Calculated properties

## trigonal Sn3Cl4Br2 in P-3m1, No. 164
SCAN+rVV10 results
calculated direct band gap: 2.525 eV